Calculated properties

compound	space group	system	theory	remark	result
CuRuO4	Cmmm	-	r²SCAN+rVV10	-	largest atomic moment 0.65 μB; magnetisation 0.00 T; size of the spin polarisation at Fermi level 0.00 %; lead of parallel spins over the best other order -34 meV per magnetic atom
TlCu4Se3	P4/mmm	-	r²SCAN+rVV10	-	elongation of the equilibrium shape 1; flatness of the equilibrium shape 1.41; mean surface energy of the equilibrium shape 0.427 J/m²; formation energy of a 5 nm particle -0.165 eV per atom; sphericity of the equilibrium shape 0.90
GeNbSe6	C2/m	-	r²SCAN+rVV10	-	largest atomic moment 0.33 μB; magnetisation 0.00 T; size of the spin polarisation at Fermi level 0.00 %; lead of parallel spins over the best other order -7 meV per magnetic atom
ZnAl2GeN4	I-42m	-	HSE06+D3	-	calculated least direct gap 4.43 eV; calculated band gap with spin-orbit coupling 4.43 eV; density 4.86 g/cm³; energy above competing phases 13 meV/atom
Y12Ni6Tl	Im-3	(411) facet	r²SCAN	-	surface energy 1.3 J/m2
Hf4O	Cmce	(041) facet	r²SCAN	on (041), with the saddle 3.67 eV below the gas	barrier to splitting gaseous N2 in r2SCAN 0.00 eV
HoMgNi	Cmcm	-	r²SCAN	-	density 6.63 g/cm³; energy above competing phases -8 meV/atom; states at Fermi level 0.60 per eV per atom
Y6Sb5Se	C2/m	(10-1) surface	r²SCAN	-	surface energy 0.6 J/m2
MnNi15Zn4	P4/mmm	point defect N_i	r²SCAN	-	binding energy of one added N atom 0.39 eV; volume that one added N atom takes up 6.9 Å³; change of the cell's net moment with one N atom added -2.75 μB
Zn3BeTe4	I-42m	-	r²SCAN	-	energy of formation -0.5 eV/atom
Cs16Cu16PoSe15	Fmm2	-	HSEsol	-	volume 33 Å³/atom
TiV2O7	Pa-3	-	HSE06	-	calculated least direct gap 3.45 eV
ordered Zr0.5Ti0.5W2	F-43m	-	r²SCAN	-	shear modulus 94 GPa; Young's modulus 248 GPa
Sc4AsS2	Cmcm	-	r²SCAN	-	bulk modulus 98 GPa
OsO2	P42/mnm	-	r²SCAN	-	net moment 0.0 μB/atom
Cr5Ga	P-3m1	-	r²SCAN	-	density 6.89 g/cm³; energy above competing phases 13 meV/atom; cohesive energy 3.42 eV/atom; states at Fermi level 0.03 per eV per atom
VCr2AlB4	Pmmm	-	PBEsol	-	energy of formation -0.6 eV/atom
Ba2CuO2Cl	R-3m	-	HSE06	-	calculated band gap 3.9 eV
SbSe2	C2/m	-	rev-vdW-DF2	-	energy of formation -0.2 eV/atom
ordered Hg0.5Zn0.5PbSb2	I-4	-	r²SCAN+rVV10	-	calculated band gap 0.0 eV
Hg3Se2S	Cc	-	HSE06	-	energy of formation -0.3 eV/atom
orthorhombic LiMgN	-	-	r²SCAN	-	energy of formation -0.8 eV/atom
Nb4ZnSi	P4/mcc	-	r²SCAN	-	shear modulus 107 GPa; Young's modulus 269 GPa
In31TcTe16Se32	Cm	-	r²SCAN+rVV10	-	calculated band gap 0.6 eV